Computed values

formula	case	functional	remark	result
adsorbed Al(CH$_{3}$)$_{3}$ on Al/Ni-terminated NiAl(110)	-	detailed balance with unit sticking on optB88-vdW//rev-vdW-DF2	the same calculation in rev-vdW-DF2 missed its lab check on binding energies	log10 of the desorption rate constant in s⁻¹ (200 °C) 8.4; log10 of the desorption rate constant in s⁻¹ (300 °C) 10.0; log10 of the desorption rate constant in s⁻¹ (400 °C) 11.0
4H-SiC (P63mc) doped with indium to 1.0×10²¹ cm⁻³ (2.08% of the silicon sites)	periodic array of neutral dopants, site beside 4 C (hexagonal), at the undoped r2SCAN lattice, site symmetry 3m	r²SCAN	not checked against measurements; another form is close in energy, and other methods may prefer it	lattice strain along c if the cell were freed 0.394 %; lattice strain perpendicular to c if the cell were freed 0.332 %; linear lattice strain per dopant density 3.50 Å³; theoretical change in the band gap from the dopants' lattice strain alone -0.002 eV